DFT results

Task: estimate the PET-MAD, by classical dynamics result for Nb2Ni5Cu intermetallic in P4/mmm, No. 123 (temperature: 1600).
Answer: mean α_L (300–1600 K) from uMLIP molecular dynamics 13.1 ×10⁻⁶ K⁻¹

Task: estimate the PET-MAD, by classical dynamics result for Lu27In7ZrN35 in R3 (temperature: 1600).
Answer: mean α_L (300–1600 K) from uMLIP molecular dynamics 10.5 ×10⁻⁶ K⁻¹